{"compound": "TiAl3-type Pd3In", "space_group": "I4/mmm", "method": "r²SCAN", "mean atomic volume [Å^3/atom]": 16}
{"compound": "Sr2Li2STeF2", "space_group": "P4mm", "method": "B3LYP", "calculated direct band gap [eV]": 3.862, "median optical excitation energy [eV]": 7.691}
{"compound": "ordered AlTa0.5Nb0.5O4", "space_group": "Cm", "system": "-3% biaxial strain in the (100) plane, other dimensions held", "method": "HSE06@PBE", "calculated direct band gap [eV]": 6.046}
{"compound": "ScRh4In3", "space_group": "Pmmm", "system": "+3% uniaxial strain along [010], other dimensions held", "method": "PBEsol", "electronic density of states near the Fermi level (within about 0.2 eV) [states/eV per atom]": 0.301, "ΔE vs. the undeformed cell [meV atom⁻¹]": 10.17, "longitudinal stress in uniaxial tension (+) or compression (−) [GPa]": 6.890}
{"compound": "AuCuFe2O4", "space_group": "P-6m2", "system": "+2.4% biaxial strain in the (0001) plane, other dimensions held", "method": "LAK", "net spin moment [μ_B/atom]": 1.2}
{"compound": "AgCd2AlSe4", "space_group": "Cm", "system": "-1.5% uniaxial strain along [100]", "method": "N12", "calculated direct band gap [eV]": 0.347}
{"compound": "LaMg5Ga2", "space_group": "Immm", "method": "WC", "formation energy from the elements [eV/atom]": -0.3}
{"compound": "NaAuTe2", "space_group": "C2/m", "method": "r²SCAN", "mean atomic volume [Å^3/atom]": 32}
{"compound": "YInMn2O7", "space_group": "Imma", "method": "PBEsol", "formation energy from the elements [eV/atom]": -2.2}
{"compound": "Cu3LaAs2", "space_group": "P-3m1", "method": "PET-MAD-S 1.6 (machine-learned potential)", "remark": "doubtful: the cell is unstable against strain in DFT", "C11 [GPa]": 157.3, "C12 [GPa]": 68.89, "C13 [GPa]": 51.66, "C33 [GPa]": 145.0, "C44 [GPa]": -1.20}
{"compound": "NbW3Mo", "space_group": "Fmm2", "system": "+1% uniaxial strain along [010]", "method": "PBEsol", "electronic density of states near the Fermi level (within about 0.2 eV) [states/eV per atom]": 0.451, "longitudinal stress in uniaxial tension (+) or compression (−) [GPa]": 3.210}
{"compound": "L12 AgCu3", "space_group": "Pm-3m", "method": "PET-MAD-S 1.6 (machine-learned potential)", "formation energy from the elements [eV/atom]": 0.1}
{"compound": "CrPS2", "space_group": "C2/m", "method": "PBEsol", "remark": "doubtful: it relaxed to a cell whose proportions differ from the given one's by over 8%", "calculated energy gap [eV]": 0.0}
{"compound": "Hf4SnS7Se3", "space_group": "P3m1", "system": "+1.6% uniaxial strain along [11-20]", "method": "HSE06+D3", "a-axis lattice constant [Å]": 3.669, "cell parameter along the c axis [Å]": 30.59, "density ρ [g/cm³]": 5.968, "average distance from each atom to its closest neighbor [Å]": 2.560, "minimum distance from Se to its nearest neighbors [Å]": 2.649, "longest Se bond length in the first coordination shell [Å]": 2.667}
{"compound": "Zn3Hg3S4Te2", "space_group": "P3m1", "method": "optPBE-vdW", "calculated energy gap [eV]": 0.0}
{"compound": "YFe2O6", "space_group": "P-31m", "method": "r²SCAN", "max. atomic spin moment m_s [μB]": 2.062}